DFT results

According to r²SCAN+rVV10, Sn3In2Cu3 (R-3m, rhombohedral) has a formation enthalpy of 0.26 eV per atom.
At the mBEEF level, ZnSc2LuN (P4/mmm, tetragonal) shows a formation enthalpy of -0.99 eV per atom.
According to LAK, In4NaI5 (R-3m, rhombohedral) (remark: doubtful: it includes the strain energy of another functional's geometry) has a formation enthalpy of -0.95 eV per atom.
At the OFR2 level, PdIn3Bi3 (I4mm) (remark: doubtful: it includes the strain energy of another functional's geometry) shows a formation enthalpy of -0.04 eV per atom.
At the PET-OMat-S (machine-learned potential) level, Zn2Ca3Sr3 (Pmm2, orthorhombic) shows a formation enthalpy of -0.10 eV per atom.
At the RPA@PBEsol level, L12 Fe3Pt (Pm-3m) (remark: doubtful: it includes the strain energy of another functional's geometry) shows a formation enthalpy of -0.14 eV per atom.
According to r²SCAN+rVV10, Pb3SiC6 (R3m, rhombohedral) has a formation enthalpy of 1.50 eV per atom.
At the HSE06 hybrid DFT level, Ga4CdP4S (R3m, rhombohedral) shows a formation enthalpy of -0.54 eV per atom.
At the DFT-LDA level, MoPt2S4Se2 (P-6m2, hexagonal) (remark: doubtful: it includes the strain energy of another functional's geometry) shows a formation enthalpy of -0.18 eV per atom.
According to PET-OMAD-S (machine-learned potential), Sn3CdZn2Sr3Ba3 (Imm2, orthorhombic) has a formation enthalpy of -0.48 eV per atom.
At the r2SCAN meta-GGA level, Li3AsO4 (lithium arsenate) (P-43n, cubic) shows a formation enthalpy of -2.01 eV per atom. Experiment gives Li3AsO4 (orthorhombic, Pmn21) a formation enthalpy of -1623.4 kJ/mol (298 K).
According to SevenNet-0 (machine-learned potential), Fe4ZrHf3 (I4/mmm, tetragonal) (I4/mmm order with 50% unlike pairs) has a formation enthalpy of -0.34 eV per atom.
At the GGA-PBEsol level, LaAsS (Pnma) shows a formation enthalpy of -1.71 eV per atom.
At the GGA-PBEsol level, Y2Zr2O7 (yttrium zirconate) (C2/m, monoclinic) shows a formation enthalpy of -3.53 eV per atom. Measurements on Y2Zr2O7 (Fm-3m) find a formation enthalpy of -985.18 kcal/mol (298 K).
According to rev-vdW-DF2, GeSb2Te4 (GST124) (I-4m2, tetragonal) has a formation enthalpy of -0.01 eV per atom. When GeSb2Te4 (phase not stated) is measured, the formation enthalpy is -92 kJ/mol.
According to GGA-PBEsol, Ag3RhSc4 (P4/mmm, tetragonal) has a formation enthalpy of -0.47 eV per atom.